Simulation summary

Ca2Pt4Zn5 (Fmmm) by r2SCAN -> DOS at E<sub>F</sub> 0.23 per eV per atom